formula	symmetry	case	theory	result	experimental value
Sr2HgF6	Immm	-	GGA-PBEsol	me* 0.69 m0	-
trigonal Nb2CuCS2	P3m1	biaxially strained by -0.5% in the (11-20) plane	PBEsol+DMFT	calculated bandgap energy 0.00 eV	-
Ti2S3Se	P-3m1	-	rVV10	bulk modulus B 40 GPa	-
AsNO	Cc	-	GGA-PBEsol	average ε∞ 4.075; mean long-wavelength refractive index 2.019	-
rhombohedral CuSnAsSe	R3m	-	HSE06	formation enthalpy -0.27 eV/atom	-
cubic palladium thallium fluoride (PdTl2F6)	Fm-3m	-	PET-MAD-S 1.6 (machine-learned potential)	volume per atom 17.5 Å³ per atom	-
rhombohedral tin hafnium oxide (SnHfO3)	R3m	-	LDA	me* 0.41 m0	-
rhombohedral copper titanium bromide (Cu2TiBr6)	R-3	-	GGA-PBEsol	hole effective mass (harmonic mean over directions) 0.896 m0	-
kesterite Cu2ZnGeS4	I-4	+1% biaxial strain in the (100) plane	HSE06	calculated direct band gap 1.974 eV; E_strained − E_unstrained 1.176 meV atom⁻¹; mean in-plane stress σ∥ (positive = tensile) 0.970 GPa	unstrained Cu2ZnGeS4 (kesterite, I-4): optical gap 1.85 eV (powder, 298 K, direct-transition Tauc plot, synthesized with 5% sulfur excess, diffuse reflectance)
tetragonal copper silver cobalt bromide (CuAgCoBr4)	I-4	uniaxial [110] strain of +3%	PBEsol+SOC	calculated bandgap energy 0.56 eV	-
palmierite-type Ba3Nb2O8	R-3m	-2.4% biaxial strain in the (0001) plane	r²SCAN	lowest ω_opt(Γ) (< 0 if imaginary) -26.47 cm⁻¹; average ε∞ 3.631; mean long-wavelength refractive index 1.906; linear birefringence (e-ray index minus o-ray index) 0.028	-
rhombohedral MgCd6Se6Te	R3m	-	optB86b-vdW	calculated bandgap energy 0.44 eV	-
rhombohedral Pb5SiC2	R3m	-	BLYP	density of states within about 0.2 eV of the Fermi energy 0.308 states/eV per atom	-
ZrNi5	Cmmm	-	AM05	volume per atom 11.9 Å³ per atom	-
trigonal AsSeCl	P3m1	at 1 gigapascals	HSE06+D3	calculated direct band gap 1.744 eV	-
orthorhombic ZnAlNO	Pmc21	-	r²SCAN	lattice parameter along the a axis 3.146 Å; b-axis lattice constant 5.519 Å; unit-cell parameter c 5.089 Å; mass density 4.599 g/cm3; mean NN distance 1.864 Å	-